Calculated properties

Ta2FeIr2NiZn2 (P-4m2), Cu substituting for Zn, 1 out of 8
functional: SG4
DOS near EF (about ±0.4 eV): 0.497 states/eV per atom

Cu2Al2SSe3 (C2), Co substituting for Cu, 8.33% Co
functional: HSE
unit-cell parameter a: 12.18 Å
cell length b: 5.579 Å
cell parameter along the c axis: 5.556 Å
average distance from the dopant site to its 4 nearest neighbors: 2.430 Å
change in average atomic volume: 0.058 %

Al2PAs (P-6m2), (11-20) facet, 7.3-Å-thick slab
functional: HSE
calculated bandgap energy: 0.0 eV

Cd3BPO7 (Cm)
functional: r²SCAN
heat of formation: -2.0 eV/atom

PdTeO3 (P21/m)
functional: rVV10
K0: 44 GPa

Ti4CrCN4 (R3m), neutral native C interstitial, 40-atom simulation cell, with respect to the elemental phases
functional: r²SCAN
ΔEf: 5.6 eV

Cu3Si (Pm-3m)
functional: GGA-PBEsol
DOS near EF (about ±0.2 eV): 0.281 states/eV per atom
Fermi-surface average of vF: 9.933 10⁵ m/s

InVO4 (I41/a)
functional: RPA@r2SCAN
heat of formation: -2.1 eV/atom